Computed values

| formula | space group | method | result |
|---|---|---|---|
| Sr2CaSnO | P4/mmm | BLYP | minimum optical phonon frequency ω$_{min}$ at the Γ point (imaginary modes negative) 69.55 1/cm |
| orthorhombic Ag$_{2}$RaSiS$_{4}$ | #23 | DFT (PBEsol) | m$_{e}$* 0.25 m_e |
| cubic RhAuRb$_{2}$F$_{6}$ | #225 | HSE06 hybrid DFT | computed band gap 2.80 eV |
| BaAlInPo4 | P4222 | r2SCAN meta-GGA | cell volume per atom 39.8 A^3/atom |